First-principles data

1. SnCu2Au (space group Amm2): PW91 cell volume per atom 16.8 Å^3/atom
2. PbCd3Te4 (space group R3m): r²SCAN ΔH_f -0.48 eV atom⁻¹
3. VTiO4 (space group Pmc2_1): GGA-PBE (remark: doubtful: it includes the strain energy of another functional's geometry) ΔH_f -2.67 eV atom⁻¹
4. hexagonal close-packed La: r²SCAN (remark: without LO-TO splitting) highest-frequency Γ mode without LO–TO splitting 59 cm^-1
5. Co2MoHfSi2 (space group Pmc2_1), (001) biaxial strain, ε = -1.5%: PET-MAD-S 1.6 (machine-learned potential) strain energy per atom 6.887 meV per atom, mean biaxial stress (tension positive) -5.650 GPa
6. FeCrCN (space group P3m1), (0001) biaxial strain, ε = -1.6%: GGA-PBE calculated E_g 0.00 eV
7. PdLi2O2 (space group Immm), (100) biaxial strain, ε = +2%: PET-OMat-S (machine-learned potential) lowest optical phonon frequency at Γ (imaginary shown as negative) 213.1 cm^-1
8. L10 PdFe: GGA-PBE (remark: without LO-TO splitting) highest-frequency Γ mode without LO–TO splitting 234 cm^-1